Simulation summary

Calculations on hexagonal Bi2GaZr3Hf3 (P-62m, no. 189) with r2SCAN yield an atomic volume of 22.4 A^3/atom.
With r2SCAN, we obtain for orthorhombic Mg2SrNaF7 (Imma, no. 74) a mean Na Bader volume of 8.6 Å3, a mean Sr Bader volume of 16.1 Å3, a mean Mg Bader volume of 4.5 Å3 and a mean F Bader volume of 15.3 Å3.
With r2SCAN, we obtain for tetragonal Ni6GeTe2 (I4mm, no. 107) a number of electrons in occupied 5s states per Te atom of 1.8, a mean energy of the filled tellurium 5s states measured from the Fermi level of -12.64 eV, a number of electrons in occupied 5p states per Te atom of 4.3 and a mean energy of the filled tellurium 5p states measured from the Fermi level of -4.71 eV.
Calculations on tetragonal InPt6Hf (P4/mmm, no. 123) with r2SCAN yield an elastic modulus c11 of 315 GPa, an elastic modulus c12 of 188 GPa, an elastic modulus c13 of 190 GPa, an elastic modulus c33 of 307 GPa, an elastic modulus c44 of 102 GPa and an elastic modulus c66 of 111 GPa.
With r2SCAN, we obtain for tetragonal Pd2LaF11 (I4/mcm, no. 140) a closest Pd–F contact distance of 1.84 Å and a closest La–F contact distance of 2.43 Å.
With r2SCAN, we obtain for tetragonal SnIrSr2N (P4/mmm, no. 123) a density of states at the Fermi energy including spin-orbit interaction of 0.65 per eV per atom.
Calculations on triclinic SnGa4La5Sb10 (P1, no. 1) with r2SCAN+rVV10 yield a density of states at the Fermi energy of 0.14 per eV per atom.
Calculations on monoclinic ScLi5O4 (P2/m, no. 10) with HSE06 yield a calculated band-gap energy of 5.71 eV.